Simulation summary

With r2SCAN+rVV10 shifted to the HSE06 gap, we obtain for Rb₂SnBr₂Cl₄ (I4/mmm, no. 139) a static refractive index n(0) of 1.79, an electronic dielectric constant of 3.19, a real refractive index (589 nm) of 1.83, a long-wavelength birefringence of 0.046, a 589 nm birefringence of 0.057 and an Abbe number of 27.
With r2SCAN+rVV10 shifted to the HSE06 gap, we obtain for HgC4N2H4Cl2 (Imma) a static refractive index n(0) of 1.89, an electronic dielectric constant of 3.57, a real refractive index (589 nm) of 1.94, a long-wavelength birefringence of 0.247, a 589 nm birefringence of 0.273 and an Abbe number of 23.
With r2SCAN+rVV10 shifted to the HSE06 gap, we obtain for C₁₂H₆N₄O₂S₂ (P2₁/c, no. 14) a static refractive index n(0) of 2.01, an electronic dielectric constant of 4.04, a real refractive index (589 nm) of 2.19, a long-wavelength birefringence of 0.758, a 589 nm birefringence of 1.061 and an Abbe number of 4.3.
Calculations on KPO₂F₂ (Pnma, no. 62) with r2SCAN shifted to the HSE06 gap yield a static refractive index n(0) of 1.44, an electronic dielectric constant of 2.09, a real refractive index (589 nm) of 1.45, a long-wavelength birefringence of 0.051, a 589 nm birefringence of 0.053 and an Abbe number of 94.
Calculations on In₂(TeO₃)₃ (Pnma, no. 62) with r2SCAN shifted to the HSE06 gap yield a static refractive index n(0) of 2.09, an electronic dielectric constant of 4.36, a real refractive index (589 nm) of 2.15, a long-wavelength birefringence of 0.094, a 589 nm birefringence of 0.104 and an Abbe number of 24.
Calculations on Cs₂RuO₄ (Pnma, no. 62) with r2SCAN shifted to the HSE06 gap yield a static refractive index n(0) of 1.85, an electronic dielectric constant of 3.42, a real refractive index (589 nm) of 1.91, a long-wavelength birefringence of 0.030, a 589 nm birefringence of 0.034 and a photon energy hν at the 1 per micron onset of direct absorption of 2.72 eV.
With r2SCAN+rVV10 shifted to the HSE06 gap, we obtain for Cs₂AgPuBr₆ (P3̄m1, no. 164) a static refractive index n(0) of 1.78, an electronic dielectric constant of 3.19, a real refractive index (589 nm) of 1.81, a long-wavelength birefringence of 0.021, a 589 nm birefringence of 0.024 and an Abbe number of 37.
Calculations on Ca2AuP (P21/m) with r2SCAN shifted to the HSE06 gap yield a static refractive index n(0) of 3.50, an electronic dielectric constant of 12.3, a real refractive index (589 nm) of 4.40, a long-wavelength birefringence of 0.065, a 589 nm birefringence of 1.206 and a photon energy hν at the 1 per micron onset of direct absorption of 1.38 eV.
Calculations on K4AgMg3F12 (Im-3m) with r2SCAN shifted to the HSE06 gap yield a static refractive index n(0) of 1.45, an electronic dielectric constant of 2.10, a real refractive index (589 nm) of 1.46, a photon energy hν at the 1 per micron onset of direct absorption of 2.63 eV, a computed absorption onset relative to the band gap of 0.09 eV and a photon energy hν at the 10 per micron onset of direct absorption of 5.92 eV.
With r2SCAN shifted to the HSE06 gap, we obtain for 54R-ZnS a static refractive index n(0) of 2.28, an electronic dielectric constant of 5.21, a real refractive index (589 nm) of 2.37, a long-wavelength birefringence of 0.002, a 589 nm birefringence of 0.003 and an Abbe number of 20. Measurements on ZnS (phase not stated) find a refractive index of 2.3 (approximate) and an electronic permittivity of 5.2. Measurements on ZnS (wurtzite, P63mc) find a size of the birefringence of 0.004 (single crystal, at 1400 nm).
Calculations on K₂(H₆TeO₆)(SeO₄) (C2/c, no. 15) with r2SCAN shifted to the HSE06 gap yield a static refractive index n(0) of 1.59, an electronic dielectric constant of 2.52, a real refractive index (589 nm) of 1.60, a long-wavelength birefringence of 0.011, a 589 nm birefringence of 0.011 and an Abbe number of 59.
Calculations on wurtzite CdTe (P6₃mc, no. 186) with r2SCAN shifted to the HSE06 gap + spin-orbit coupling yield a static refractive index n(0) of 2.66, an electronic dielectric constant of 7.08, a real refractive index (589 nm) of 2.98, a long-wavelength birefringence of 0.015, a 589 nm birefringence of 0.031 and a photon energy hν at the 1 per micron onset of direct absorption of 1.47 eV. In the lab, CdTe (F-43m) shows a refractive index of 2.8 (at 1060 nm, 298 K). In the lab, CdTe (phase not stated) shows an electronic permittivity of 7.2 (80 K).
With r2SCAN+U shifted to the HSE06 gap, we obtain for Y₂NiCoO₆ (R3̄, no. 148) a static refractive index n(0) of 2.71, an electronic dielectric constant of 7.37, a real refractive index (589 nm) of 3.85, a long-wavelength birefringence of 0.052, a 589 nm birefringence of 0.058 and a photon energy hν at the 1 per micron onset of direct absorption of 2.08 eV.
With r2SCAN+rVV10 shifted to the HSE06 gap, we obtain for Sc₂PuBr₆ (C2/m, no. 12) a static refractive index n(0) of 2.97, an electronic dielectric constant of 8.81, a real refractive index (589 nm) of 1.69, a long-wavelength birefringence of 1.162, a 589 nm birefringence of 1.158 and a photon energy hν at the 1 per micron onset of direct absorption of 0.65 eV.
With r2SCAN+rVV10 shifted to the HSE06 gap, we obtain for C₈H₈Cu₂N₈ (P2₁/c, no. 14) a static refractive index n(0) of 1.76, an electronic dielectric constant of 3.10, a real refractive index (589 nm) of 1.80, a long-wavelength birefringence of 0.085, a 589 nm birefringence of 0.089 and an Abbe number of 27.
Calculations on CsZn₂UCl₈ (R3̄, no. 148) with r2SCAN+U shifted to the HSE06 gap yield a static refractive index n(0) of 1.74, an electronic dielectric constant of 3.04, a real refractive index (589 nm) of 1.78, a long-wavelength birefringence of 0.014, a 589 nm birefringence of 0.017 and an Abbe number of 24.